First-principles data

When LiLaTiO4 (lithium lanthanum titanium oxide) (space group P4/nmm, #129) is calculated with r2SCAN, the static εr is 24.7.

We ran r2SCAN on Li6Sr3Ta2O11 (lithium strontium tantalum oxide) (space group Pmma, #51) and found that its static εr is 13.9.

When Rb2MoSe4 (rubidium molybdenum selenide) (space group Pnma, #62) is calculated with r²SCAN and r²SCAN+rVV10, the static εr is 8.0.

When Li3AuO3 (lithium gold oxide) (space group P42/mnm, #136) is calculated with r2SCAN, the static εr is 12.3.

When beta-zinc metaphosphate is calculated with r2SCAN, the static εr is 6.2.

We ran r²SCAN and PBEsol+U on MnZrS3 (manganese zirconium sulfide) (space group P21/m, #11) and found that its static εr is 20.4.

We ran r2SCAN on O9 S3 Sc2 (space group P63/m, #176) and found that its static εr is 7.6.

When InAlO3 (indium aluminum oxide) (space group P63/mmc, #194) is calculated with r2SCAN, the static εr is 9.9.

We ran r²SCAN and r²SCAN+rVV10 on YAgBi2S5 (yttrium silver bismuth sulfide) (space group Cmc21, #36) and found that its static εr is 34.3.

When HgAl2Te4 (mercury aluminum telluride) (space group I-4, #82) is calculated with r²SCAN and r²SCAN+rVV10, the static εr is 11.9.

We ran r2SCAN on Al2 Ba1 O14 P4 (space group P-1, #2) and found that its static εr is 6.6.

We ran r²SCAN and r²SCAN+rVV10 on MgGaAlTe4 (magnesium gallium aluminum telluride) (space group I-4, #82) and found that its static εr is 9.5.

We ran r2SCAN on Ge1 Pt1 Te1 (space group P213, #198) and found that its static εr is 32.8.

When wurtzite-stannite Cu2MgSiS4 is calculated with r2SCAN, the static εr is 8.0.

We ran r2SCAN on La2MgPtO6 (lanthanum magnesium platinum oxide) (space group P21/c, #14) and found that its static εr is 18.9.

When silicon diselenide (space group I4/mcm, #140) is calculated with r²SCAN and r²SCAN+rVV10, the static εr is 5.8.

When Cr1 O6 Te1 Zn1 (space group P-31c, #163) is calculated with r²SCAN and HSE06, the static εr is 15.3.

We ran r²SCAN and r²SCAN+rVV10 on Mo3Te4Se2 (space group P3m1) and found that its static εr is 15.0.

When Ba6 S1 Te5 (space group C2/m, #12) is calculated with r²SCAN and r²SCAN+rVV10, the static εr is 12.1.

We ran r²SCAN and r²SCAN+rVV10 on Ag2 Si1 Te4 Zn1 (space group I-4, #82) and found that its static εr is 11.1.

Experimentally, ZnTa2O6 (Pbcn) has a static permittivity of 38 (ceramic, at microwave frequency). When zinc tantalate (space group Imm2, #44) is calculated with r2SCAN, the static εr is 87.3.

When Zn2VO4 (space group Imma) is calculated with r²SCAN+U and HSE06, the static εr is 19.2.

When MnO2 (pyrolusite, P42/mnm) is measured, the static permittivity is 12.8 (at 1 MHz). We ran r²SCAN+U and HSE06 on manganese dioxide (space group P42/m, #84) and found that its static εr is 10.6.

When Cr2WF8 (chromium tungsten fluoride) (space group P-1, #2) is calculated with r²SCAN+U and HSE06, the static εr is 7.7.

When MnSnS4 (manganese tin sulfide) (space group P2/m, #10) is calculated with r²SCAN+rVV10 and HSE06, the static εr is 16.3.

We ran r2SCAN on AuScSnS3 (gold scandium tin sulfide) (space group Pnma, #62) and found that its static εr is 25.2.

When Y3ReO7 (yttrium rhenium oxide) (space group C2221, #20) is calculated with r²SCAN and HSE06, the static εr is 19.7.

When La2ZnRhO6 (lanthanum zinc rhodium oxide) (space group P21/c, #14) is calculated with PBEsol+U, the static εr is 26.2.

We ran r²SCAN and r²SCAN+rVV10 on rock-salt strontium polonide and found that its static εr is 11.0.

We ran r²SCAN+U and HSE06 on strontium cobalt vanadate (space group I41cd, #110) and found that its static εr is 12.7.

We ran r2SCAN on O9 Si1 Ti2 Y2 (space group C2/m, #12) (remark: has imaginary modes) and found that its static εr is 36.4.

When NdTa7O19 (space group P-6c2) is calculated with r2SCAN, the static εr is 38.2.